Computed values

DFT-r2SCAN gives an O atom (bonded to 2 In and 1 Ga; 3.50 Å from the defect) at an O vacancy with one H 3.6 Å away (charge -1; as H on metal; the missing O was bonded to 3 In and 1 Ga; the metals nearest to the vacant site are Ga at 1.3 Å, In at 1.7 Å, In at 2.6 Å, In at 2.6 Å and In at 3.7 Å) in amorphous indium gallium oxide with an atomic In:Ga ratio of 3:1 (remark: not checked against measurements; a learned potential made the glass; metals trap two of the electrons, and in HSE06 such forms are almost never as stable as charge +1; without the cell's charged background, about 0.2 eV higher per unit of positive charge; with the core hole its sign may differ) an O 1s binding energy shift in the initial-state approximation, relative to the O mean in the pristine film of -0.94 eV and a defect-induced initial-state shift in the O 1s binding energy of the same atom of -0.26 eV.

DFT-r2SCAN gives an O atom (bonded to 3 In; 2.80 Å from the defect) at an O vacancy (charge +2; the missing O was bonded to 3 In and 1 Ga; nearest metals Ga at 2.2 Å, In at 2.3 Å, In at 2.8 Å and Ga at 3.9 Å) in amorphous indium gallium zinc oxide with an atomic ratio of In:Ga:Zn = 10:1:1 (remark: not checked against measurements; a learned potential made the glass; includes a lasting rearrangement of the glass; without the cell's charged background, about 0.2 eV higher per unit of positive charge; with the core hole its sign may differ) an O 1s binding energy shift in the initial-state approximation, relative to the O mean in the pristine film of -0.16 eV and a defect-induced initial-state shift in the O 1s binding energy of the same atom of -0.02 eV.

DFT-r2SCAN gives an O atom (bonded to 1 In and 3 Zn; 2.65 Å from the defect) at an O vacancy holding one H (charge -1; as H on metal; the missing O was bonded to 1 In and 3 Zn; nearest metals Zn at 1.8 Å, Zn at 2.0 Å, Zn at 2.2 Å, In at 2.7 Å and Zn at 3.0 Å) in amorphous indium zinc oxide with an atomic In:Zn ratio of 1:5 (remark: not checked against measurements; a learned potential made the glass; it may ionize in a larger cell; metals trap two of the electrons, and in HSE06 such forms are almost never as stable as charge +1; includes a lasting rearrangement of the glass; without the cell's charged background, about 0.2 eV higher per unit of positive charge; with the core hole its sign may differ) an O 1s binding energy shift in the initial-state approximation, relative to the O mean in the pristine film of 0.17 eV and a defect-induced initial-state shift in the O 1s binding energy of the same atom of 0.12 eV.

DFT-r2SCAN predicts that an O atom (neighbours Ga at 1.86 Å (which has 4 O), In at 2.16 Å (5 O), In at 2.46 Å (6 O); 2.06 Å from the defect) at an O vacancy (charge +2; the missing O was bonded to 2 In and 1 Ga; nearest metals Ga at 2.1 Å, In at 2.4 Å, In at 2.4 Å, In at 3.5 Å and Ga at 3.7 Å) in amorphous indium gallium zinc oxide with an atomic ratio of In:Ga:Zn = 3:2:1 (remark: not checked against measurements; a learned potential made the glass; without the cell's charged background, about 0.2 eV higher per unit of positive charge; with the core hole its sign may differ) has an O 1s binding energy shift in the initial-state approximation, relative to the O mean in the pristine film of 0.30 eV and a defect-induced initial-state shift in the O 1s binding energy of the same atom of 0.93 eV.

DFT-r2SCAN gives an O atom (bonded to 4 In; 3.03 Å from the defect) at interstitial H (charge -1; as a hydroxyl; nearest metals Zn at 2.5 Å, In at 2.5 Å, Zn at 2.5 Å, In at 2.9 Å and Zn at 3.1 Å) in amorphous In-Zn oxide (In:Zn = 2:1) (remark: not checked against measurements; a learned potential made the glass; it may ionize in a larger cell; metals trap two of the electrons, and in HSE06 such forms are almost never as stable as charge +1; without the cell's charged background, about 0.2 eV higher per unit of positive charge; with the core hole its sign may differ) an O 1s binding energy shift in the initial-state approximation, relative to the O mean in the pristine film of 0.31 eV and a defect-induced initial-state shift in the O 1s binding energy of the same atom of 0.33 eV.

DFT-r2SCAN gives an O atom (bonded to 3 Ga; 3.24 Å from the defect) at an O vacancy holding one H (charge +1; as H on metal; the missing O was bonded to 3 Ga; nearest metals Ga at 1.6 Å, Ga at 2.8 Å, Ga at 3.0 Å, Ga at 3.1 Å and Ga at 3.3 Å) in amorphous Ga2O3 (remark: not checked against measurements; a learned potential made the glass; without the cell's charged background, about 0.2 eV higher per unit of positive charge; with the core hole its sign may differ) an O 1s binding energy shift in the initial-state approximation, relative to the O mean in the pristine film of -0.05 eV and a defect-induced initial-state shift in the O 1s binding energy of the same atom of 0.15 eV.

DFT-r2SCAN predicts that an O atom (bonded to 2 In and 1 Ga; 2.51 Å from the defect) at interstitial H (charge +1; as a hydroxyl; nearest metals Ga at 2.4 Å, Ga at 2.7 Å, Ga at 2.7 Å, Ga at 3.4 Å and In at 3.5 Å) in amorphous In-Ga-Zn oxide (In:Ga:Zn = 2:3:1) (remark: not checked against measurements; a learned potential made the glass; without the cell's charged background, about 0.2 eV higher per unit of positive charge; with the core hole its sign may differ) has an O 1s binding energy shift in the initial-state approximation, relative to the O mean in the pristine film of 0.10 eV and a defect-induced initial-state shift in the O 1s binding energy of the same atom of 0.33 eV.

DFT-r2SCAN predicts that an O atom (bonded to 2 Ga and 1 Zn; 2.95 Å from the defect) at an O vacancy (charge +2; the missing O was bonded to 3 Ga; nearest metals Ga at 2.3 Å, Ga at 2.4 Å, Ga at 2.7 Å, Zn at 2.9 Å and Ga at 3.1 Å) in amorphous Ga-Zn oxide (Ga:Zn = 2:1) (remark: not checked against measurements; a learned potential made the glass; includes a lasting rearrangement of the glass; without the cell's charged background, about 0.2 eV higher per unit of positive charge; with the core hole its sign may differ) has an O 1s binding energy shift in the initial-state approximation, relative to the O mean in the pristine film of 0.01 eV and a defect-induced initial-state shift in the O 1s binding energy of the same atom of 0.31 eV.

DFT-r2SCAN gives an O atom (bonded to 3 In; 1.81 Å from the defect) at interstitial H (charge -1; as a hydroxyl; nearest metals In at 2.6 Å, In at 2.7 Å, In at 2.7 Å, In at 3.0 Å and In at 3.1 Å) in amorphous indium gallium zinc oxide with an atomic ratio of In:Ga:Zn = 4:1:1 (remark: not checked against measurements; a learned potential made the glass; it may ionize in a larger cell; metals trap two of the electrons, and in HSE06 such forms are almost never as stable as charge +1; without the cell's charged background, about 0.2 eV higher per unit of positive charge; with the core hole its sign may differ) an O 1s binding energy shift in the initial-state approximation, relative to the O mean in the pristine film of -0.52 eV and a defect-induced initial-state shift in the O 1s binding energy of the same atom of 0.11 eV.

DFT-r2SCAN gives an O atom (bonded to 1 In and 3 Zn; 2.99 Å from the defect) at an O vacancy with one H 2.9 Å away (charge -1; as H on metal; the missing O was bonded to 2 Ga and 1 Zn; the metals nearest to the vacant site are In at 2.1 Å, In at 2.1 Å, Zn at 2.2 Å, Zn at 3.3 Å and Ga at 3.4 Å) in amorphous indium gallium zinc oxide with an atomic ratio of In:Ga:Zn = 2:1:2 (remark: not checked against measurements; a learned potential made the glass; it may ionize in a larger cell; metals trap two of the electrons, and in HSE06 such forms are almost never as stable as charge +1; includes a lasting rearrangement of the glass; without the cell's charged background, about 0.2 eV higher per unit of positive charge; with the core hole its sign may differ) an O 1s binding energy shift in the initial-state approximation, relative to the O mean in the pristine film of 0.04 eV and a defect-induced initial-state shift in the O 1s binding energy of the same atom of 0.31 eV.

DFT-r2SCAN gives an O atom (bonded to 1 In and 2 Ga; 2.61 Å from the defect) at an O vacancy holding two H (charge +2; as one H on metal and a hydroxyl; the missing O was bonded to 2 Ga and 1 Zn; nearest metals Ga at 1.9 Å, Ga at 2.2 Å, Zn at 2.6 Å, Ga at 3.0 Å and Ga at 3.6 Å) in amorphous indium gallium zinc oxide with an atomic ratio of In:Ga:Zn = 1:4:1 (remark: not checked against measurements; a learned potential made the glass; without the cell's charged background, about 0.2 eV higher per unit of positive charge; with the core hole its sign may differ) an O 1s binding energy shift in the initial-state approximation, relative to the O mean in the pristine film of 0.26 eV and a defect-induced initial-state shift in the O 1s binding energy of the same atom of 0.10 eV.

DFT-r2SCAN predicts that an O atom (bonded to 1 In, 1 Ga and 1 Zn; 2.62 Å from the defect) at an O vacancy with one H 3.6 Å away (charge -1; as H on metal; the missing O was bonded to 1 In, 2 Ga and 1 Zn; the metals nearest to the vacant site are Ga at 1.3 Å, In at 1.7 Å, Zn at 2.7 Å, Ga at 3.1 Å and Zn at 3.3 Å) in amorphous indium gallium zinc oxide with an atomic ratio of In:Ga:Zn = 2:1:3 (remark: not checked against measurements; a learned potential made the glass; metals trap two of the electrons, and in HSE06 such forms are almost never as stable as charge +1; without the cell's charged background, about 0.2 eV higher per unit of positive charge; with the core hole its sign may differ) has an O 1s binding energy shift in the initial-state approximation, relative to the O mean in the pristine film of -0.36 eV and a defect-induced initial-state shift in the O 1s binding energy of the same atom of -0.11 eV.

DFT-r2SCAN predicts that an O atom (bonded to 2 In and 2 Zn; to 2 In and 3 Zn without the defect; 3.30 Å from the defect) at an O vacancy (charge 0; the missing O was bonded to 1 In and 3 Zn; nearest metals Zn at 1.7 Å, In at 2.4 Å, Zn at 2.4 Å, Zn at 2.7 Å and Zn at 3.0 Å) in amorphous indium zinc oxide with an atomic In:Zn ratio of 1:2 (remark: not checked against measurements; a learned potential made the glass; with the core hole its sign may differ) has an O 1s binding energy shift in the initial-state approximation, relative to the O mean in the pristine film of -0.04 eV and a defect-induced initial-state shift in the O 1s binding energy of the same atom of -0.28 eV.

DFT-r2SCAN predicts that an O atom (bonded to 2 In, 1 Ga and 1 Zn; to 2 In and 1 Ga without the defect; 2.90 Å from the defect) at an O vacancy (charge 0; the missing O was bonded to 2 In and 2 Zn; nearest metals In at 1.9 Å, In at 1.9 Å, Zn at 2.2 Å, Zn at 2.3 Å and Ga at 3.4 Å) in amorphous InGaZnO4 (cooled at 3 K/ps) (remark: not checked against measurements; a learned potential made the glass; with the core hole its sign may differ) has an O 1s binding energy shift in the initial-state approximation, relative to the O mean in the pristine film of 0.10 eV and a defect-induced initial-state shift in the O 1s binding energy of the same atom of 0.32 eV.

DFT-r2SCAN gives an O atom (bonded to 1 In and 2 Ga; 2.69 Å from the defect) at an O vacancy (charge +2; the missing O was bonded to 1 In, 1 Ga and 2 Zn; nearest metals Ga at 2.5 Å, In at 2.6 Å, Zn at 2.6 Å, Zn at 3.4 Å and Ga at 3.5 Å) in amorphous indium gallium zinc oxide with an atomic ratio of In:Ga:Zn = 1:2:1 (remark: not checked against measurements; a learned potential made the glass; without the cell's charged background, about 0.2 eV higher per unit of positive charge; with the core hole its sign may differ) an O 1s binding energy shift in the initial-state approximation, relative to the O mean in the pristine film of 0.26 eV and a defect-induced initial-state shift in the O 1s binding energy of the same atom of 0.22 eV.

DFT-r2SCAN predicts that an O atom (bonded to 2 Ga and 1 Zn; 3.47 Å from the defect) at an O vacancy (charge 0; the missing O was bonded to 3 Ga; nearest metals Ga at 1.6 Å, Ga at 1.7 Å, Ga at 2.3 Å, Ga at 3.2 Å and Ga at 3.3 Å) in amorphous gallium zinc oxide with an atomic Ga:Zn ratio of 5:1 (remark: not checked against measurements; a learned potential made the glass; includes a lasting rearrangement of the glass; with the core hole its sign may differ) has an O 1s binding energy shift in the initial-state approximation, relative to the O mean in the pristine film of -0.40 eV and a defect-induced initial-state shift in the O 1s binding energy of the same atom of -0.08 eV.

DFT-r2SCAN gives an O atom (bonded to 3 In and 1 Ga; 3.18 Å from the defect) at an O vacancy (charge 0; the missing O was bonded to 2 In and 1 Ga; nearest metals Ga at 1.6 Å, In at 2.0 Å, In at 2.3 Å, In at 3.6 Å and In at 3.7 Å) in amorphous indium gallium oxide with an atomic In:Ga ratio of 1:1 (remark: not checked against measurements; a learned potential made the glass; with the core hole its sign may differ) an O 1s binding energy shift in the initial-state approximation, relative to the O mean in the pristine film of 0.69 eV and a defect-induced initial-state shift in the O 1s binding energy of the same atom of 0.07 eV.

DFT-r2SCAN gives an O atom (bonded to 3 Ga; 3.83 Å from the defect) at an O vacancy holding two H (charge +2; as one H on metal and a hydroxyl; the missing O was bonded to 3 Ga; nearest metals Ga at 1.9 Å, Ga at 2.2 Å, Ga at 2.3 Å, In at 3.5 Å and Ga at 3.7 Å) in amorphous In-Ga oxide (In:Ga = 1:5) (remark: not checked against measurements; a learned potential made the glass; without the cell's charged background, about 0.2 eV higher per unit of positive charge; with the core hole its sign may differ) an O 1s binding energy shift in the initial-state approximation, relative to the O mean in the pristine film of 0.38 eV and a defect-induced initial-state shift in the O 1s binding energy of the same atom of 0.06 eV.

DFT-r2SCAN gives an O atom (bonded to 1 Ga and 2 Zn; 3.03 Å from the defect) at an O vacancy (charge +2; the missing O was bonded to 2 Ga and 1 Zn; nearest metals Ga at 2.0 Å, Ga at 2.1 Å, Zn at 2.5 Å, Ga at 3.3 Å and Ga at 3.4 Å) in amorphous gallium zinc oxide with an atomic Ga:Zn ratio of 1:1 (remark: not checked against measurements; a learned potential made the glass; without the cell's charged background, about 0.2 eV higher per unit of positive charge; with the core hole its sign may differ) an O 1s binding energy shift in the initial-state approximation, relative to the O mean in the pristine film of -0.44 eV and a defect-induced initial-state shift in the O 1s binding energy of the same atom of 0.12 eV.

DFT-r2SCAN gives an O atom (bonded to 1 Ga and 3 Zn; to 3 Zn without the defect; 1.97 Å from the defect) at interstitial H (charge -1; as a hydroxyl; nearest metals Zn at 2.4 Å, Zn at 2.5 Å, Zn at 2.6 Å, Zn at 2.6 Å and Ga at 3.2 Å) in amorphous gallium zinc oxide with an atomic Ga:Zn ratio of 1:2 (remark: not checked against measurements; a learned potential made the glass; metals trap two of the electrons, and in HSE06 such forms are almost never as stable as charge +1; includes a lasting rearrangement of the glass; without the cell's charged background, about 0.2 eV higher per unit of positive charge; with the core hole its sign may differ) an O 1s binding energy shift in the initial-state approximation, relative to the O mean in the pristine film of -0.24 eV and a defect-induced initial-state shift in the O 1s binding energy of the same atom of 0.54 eV.

DFT-r2SCAN predicts that an O atom (bonded to 2 In and 2 Ga; 3.93 Å from the defect) at interstitial H (charge -1; as a hydroxyl; nearest metals In at 2.5 Å, Ga at 2.7 Å, In at 2.8 Å, In at 2.8 Å and Ga at 2.9 Å) in amorphous In-Ga oxide (In:Ga = 2:1) (remark: not checked against measurements; a learned potential made the glass; it may ionize in a larger cell; metals trap two of the electrons, and in HSE06 such forms are almost never as stable as charge +1; includes a lasting rearrangement of the glass; without the cell's charged background, about 0.2 eV higher per unit of positive charge; with the core hole its sign may differ) has an O 1s binding energy shift in the initial-state approximation, relative to the O mean in the pristine film of -0.22 eV and a defect-induced initial-state shift in the O 1s binding energy of the same atom of 0.03 eV.

DFT-r2SCAN gives an O atom (bonded to 1 In, 1 Ga and 1 Zn; 3.52 Å from the defect) at interstitial H (charge -1; as a hydroxyl; nearest metals In at 2.7 Å, In at 2.7 Å, In at 2.7 Å, In at 2.8 Å and Ga at 3.1 Å) in amorphous indium gallium zinc oxide with an atomic ratio of In:Ga:Zn = 3:1:1 (remark: not checked against measurements; a learned potential made the glass; metals trap two of the electrons, and in HSE06 such forms are almost never as stable as charge +1; includes a lasting rearrangement of the glass; without the cell's charged background, about 0.2 eV higher per unit of positive charge; with the core hole its sign may differ) an O 1s binding energy shift in the initial-state approximation, relative to the O mean in the pristine film of -0.05 eV and a defect-induced initial-state shift in the O 1s binding energy of the same atom of 0.04 eV.

DFT-r2SCAN gives an O atom (bonded to 2 In and 2 Zn; 2.77 Å from the defect) at interstitial H (charge +1; as a hydroxyl; nearest metals Ga at 2.6 Å, In at 2.7 Å, In at 2.8 Å, In at 2.9 Å and Zn at 3.3 Å) in amorphous indium gallium zinc oxide with an atomic ratio of In:Ga:Zn = 5:1:6 (remark: not checked against measurements; a learned potential made the glass; without the cell's charged background, about 0.2 eV higher per unit of positive charge; with the core hole its sign may differ) an O 1s binding energy shift in the initial-state approximation, relative to the O mean in the pristine film of -0.26 eV and a defect-induced initial-state shift in the O 1s binding energy of the same atom of 0.07 eV.

DFT-r2SCAN gives an O atom (bonded to 3 In and 1 Zn; 3.86 Å from the defect) at interstitial H (charge +1; as a hydroxyl; nearest metals Zn at 2.4 Å, Zn at 2.5 Å, Zn at 2.5 Å, In at 2.6 Å and In at 2.7 Å) in amorphous indium gallium zinc oxide with an atomic ratio of In:Ga:Zn = 5:1:3 (remark: not checked against measurements; a learned potential made the glass; the structure isn't a minimum in HSE06; includes a lasting rearrangement of the glass; without the cell's charged background, about 0.2 eV higher per unit of positive charge; with the core hole its sign may differ) an O 1s binding energy shift in the initial-state approximation, relative to the O mean in the pristine film of 0.05 eV and a defect-induced initial-state shift in the O 1s binding energy of the same atom of -0.10 eV.

DFT-r2SCAN gives an O atom (of a hydroxyl; neighbours Ga at 1.96 Å (which has 5 O), In at 2.18 Å (6 O), In at 2.60 Å (4 O); H at 0.979 Å; 0.98 Å from the defect) at interstitial H (charge -1; as a hydroxyl; nearest metals Ga at 2.5 Å, In at 2.7 Å, Ga at 3.1 Å, In at 3.2 Å and Ga at 3.2 Å) in amorphous indium gallium oxide with an atomic In:Ga ratio of 1:2 (remark: not checked against measurements; a learned potential made the glass; the structure isn't a minimum in HSE06; metals trap two of the electrons, and in HSE06 such forms are almost never as stable as charge +1; includes a lasting rearrangement of the glass; without the cell's charged background, about 0.2 eV higher per unit of positive charge; with the core hole its sign may differ) an O 1s binding energy shift in the initial-state approximation, relative to the O mean in the pristine film of 0.25 eV and a defect-induced initial-state shift in the O 1s binding energy of the same atom of 0.48 eV.

DFT-r2SCAN gives an O atom (bonded to 1 In, 1 Ga and 2 Zn; 3.20 Å from the defect) at an O vacancy (charge +2; the missing O was bonded to 2 In, 1 Ga and 1 Zn; nearest metals In at 2.0 Å, Ga at 2.1 Å, In at 2.6 Å, Zn at 2.8 Å and Zn at 3.2 Å) in amorphous In-Ga-Zn oxide (In:Ga:Zn = 3:1:2) (remark: not checked against measurements; a learned potential made the glass; includes a lasting rearrangement of the glass; without the cell's charged background, about 0.2 eV higher per unit of positive charge; with the core hole its sign may differ) an O 1s binding energy shift in the initial-state approximation, relative to the O mean in the pristine film of 0.69 eV and a defect-induced initial-state shift in the O 1s binding energy of the same atom of -0.06 eV.

DFT-r2SCAN predicts that an O atom (bonded to 3 In and 1 Zn; to 2 In and 1 Zn without the defect; 3.25 Å from the defect) at an O vacancy (charge +2; the missing O was bonded to 3 In and 1 Zn; nearest metals Zn at 1.3 Å, In at 2.3 Å, In at 2.4 Å, In at 2.9 Å and Zn at 3.2 Å) in amorphous indium zinc oxide with an atomic In:Zn ratio of 5:1 (remark: not checked against measurements; a learned potential made the glass; includes a lasting rearrangement of the glass; without the cell's charged background, about 0.2 eV higher per unit of positive charge; with the core hole its sign may differ) has an O 1s binding energy shift in the initial-state approximation, relative to the O mean in the pristine film of 0.30 eV and a defect-induced initial-state shift in the O 1s binding energy of the same atom of 0.50 eV.

DFT-r2SCAN predicts that an O atom (bonded to 2 In and 2 Zn; 2.95 Å from the defect) at interstitial H (charge -1; as a hydroxyl; nearest metals Ga at 2.3 Å, Zn at 2.5 Å, Zn at 3.0 Å, In at 3.2 Å and Zn at 3.4 Å) in amorphous In-Ga-Zn oxide (In:Ga:Zn = 1:3:2) (remark: not checked against measurements; a learned potential made the glass; metals trap two of the electrons, and in HSE06 such forms are almost never as stable as charge +1; without the cell's charged background, about 0.2 eV higher per unit of positive charge; with the core hole its sign may differ) has an O 1s binding energy shift in the initial-state approximation, relative to the O mean in the pristine film of 0.14 eV and a defect-induced initial-state shift in the O 1s binding energy of the same atom of -0.02 eV.

DFT-r2SCAN predicts that an O atom (bonded to 3 In; 3.58 Å from the defect) at an O vacancy with one H 2.8 Å away (charge -1; as H on metal; the missing O was bonded to 4 In; the metals nearest to the vacant site are In at 1.8 Å, In at 2.1 Å, In at 2.1 Å, In at 2.6 Å and In at 3.7 Å) in amorphous form of In2O3 (remark: not checked against measurements; a learned potential made the glass; it may ionize in a larger cell; metals trap two of the electrons, and in HSE06 such forms are almost never as stable as charge +1; without the cell's charged background, about 0.2 eV higher per unit of positive charge; with the core hole its sign may differ) has an O 1s binding energy shift in the initial-state approximation, relative to the O mean in the pristine film of -0.20 eV and a defect-induced initial-state shift in the O 1s binding energy of the same atom of -0.10 eV.

DFT-r2SCAN gives an O atom (bonded to 3 Zn; 3.13 Å from the defect) at an O vacancy with one H 3.8 Å away (charge -1; as H on metal; the missing O was bonded to 1 In, 1 Ga and 2 Zn; the metals nearest to the vacant site are Zn at 1.6 Å, In at 1.6 Å, Zn at 2.1 Å, Zn at 2.4 Å and Ga at 2.9 Å) in amorphous In-Ga-Zn oxide (In:Ga:Zn = 1:1:4) (remark: not checked against measurements; a learned potential made the glass; it may ionize in a larger cell; metals trap two of the electrons, and in HSE06 such forms are almost never as stable as charge +1; without the cell's charged background, about 0.2 eV higher per unit of positive charge; with the core hole its sign may differ) an O 1s binding energy shift in the initial-state approximation, relative to the O mean in the pristine film of -0.60 eV and a defect-induced initial-state shift in the O 1s binding energy of the same atom of -0.13 eV.